Compound & Space group & Case & Method & Remark & Result \\
\hline
InAl3P2Sb2 & R3m & (11-20) slab, 8.4 Å thick & PBEsol+D3 & - & calculated band-gap energy 1.02 eV \\
Ta2TiSi3C6 & P3m1 & nitrogen at the carbon position (N_C) (site 5 of 6), substitution level 1/18 & BEEF-vdW & doubtful: it includes the strain energy of another functional's geometry & substitution energy E_sub -1.43 eV \\